DFT results

## α-aluminium oxide, Hf-Ga pair (Hf(Al)–Ga(Al)), charge 0, spin 1/2, about C3 symmetry, nucleus: Al with 6 O at 1.80 to 2.00 Å, 3.79 Å from the atom with the most spin, mean of 3 alike
r2SCAN on HSE06 geometries results
remark: this charge is never the stable one
aluminum-27 nuclear quadrupole coupling eQV_zz/h: -4.80 MHz
integrated spin magnetization in the atom's Voronoi volume: 0.003 electrons

## wurtzite AlN (space group P63mc), Hf on Al's site next to a vacancy of Al, charge -1, spin 1/2, about C1 symmetry, nucleus: Al with 4 N at 1.87 to 1.90 Å, 1.87 Å from the atom with the most spin
DD-PBE0 on HSE06 geometries results
remark: the sign means little, as η is near 1
aluminum-27 nuclear quadrupole coupling eQV_zz/h: 3.85 MHz